Calculated properties

Compound  System  Theory  Calculated lowest direct band-gap energy E_dir [eV]
anticotunnite Rb2Te  on the lattice of Cs2Te  GGA-PBEsol  1.540